Calculations on rock-salt RbBr with GW (G0W0 from PBE) yield a calculated minimum direct band gap of 6.853 eV. When RbBr (Fm-3m) is measured, the band gap is 7.7 eV (single crystal).